SiH2(NEt2)2 adsorbed on Si(100)-(2×1), with one NH2 and one H on each dimer, and every NH2 on the same side of the row, coverage 0.42 per nm², intact / r²SCAN+rVV10 / shortest non-bonded adsorbate H to surface H distance: 2.00 Å